DFT results

yttrium hexaboride (Pm-3m, No. 221), yttrium-site chromium, 1/4 substitution; r²SCAN (remark: doubtful: the result may have an error that comes from the set-up or the analysis); average distance from the dopant site to its 24 nearest neighbors 3.099 Å